Crystal & Theory & Remark & Result \\
\hline
protonolysis reaction ScH2Br(g) + H2(g) → ScH3(g) + HBr(g) & collision-limit rate theory on PW6B95-D3(BJ)//ωB97X-D3(BJ) & the same calculation in ωB97M-V missed its lab check on rates; no saddle was found, and the real rate may be far lower & upper bound on log10 k_HPL at 100 °C (k in cm³/molecule/s) -40.2; upper bound on log10 k_HPL at 200 °C (k in cm³/molecule/s) -33.6; upper bound on log10 k_HPL at 300 °C (k in cm³/molecule/s) -29.3; upper bound on log10 k_HPL at 400 °C (k in cm³/molecule/s) -26.2 \\
Mo(N(CH3)2)4 adsorbed on Si-terminated tetragonal MoSi2(112) & RPBE//rev-vdW-DF2 & the same calculation in rev-vdW-DF2 missed its lab check; some starts fell apart, so it may be short-lived & adsorption energy (negative values indicate binding) -0.29 eV \\